1. amorphous InGaZnO4 of low density (5.53 g/cm³), O atom (bonded to 2 In, 1 Ga and 1 Zn; 3.47 Å from the defect) at an O vacancy holding two H (charge +2; as one H on metal and a hydroxyl; the missing O was bonded to 3 In and 1 Ga; nearest metals Ga at 1.9 Å, In at 2.3 Å, In at 2.4 Å, In at 2.6 Å and In at 3.5 Å): LAK on r2SCAN geometries (remark: such values missed their lab check; a learned potential made the glass; includes a lasting rearrangement of the glass) ¹⁷O quadrupole coupling constant (C_Q) 3.50 MHz